1. B3As2Sb (Imm2), uniaxially strained by +1.5% along [010]: r²SCAN energy relative to the unstrained cell 2.863 meV/atom, uniaxial stress, positive in tension 4.047 GPa
2. Ga2S3 (Imm2), ε_biax = +1% in the (001) plane: r²SCAN energy relative to the unstrained cell 0.949 meV/atom, mean in-plane stress, positive in tension 0.810 GPa